- polar orthorhombic (Pca21) HfO2 with La on 6.25% of the cation sites and Nb on 6.25% of the cation sites, on a (001) polar-phase template at +2% epitaxial strain, in its own energetically favored orientation, one Hf28La2Nb2O64 quasirandom configuration: HSE06 on r²SCAN+rVV10 geometries (remark: not checked against measurements) energy relative to the polar o-phase (Pca2_1) film -9.4 meV per formula unit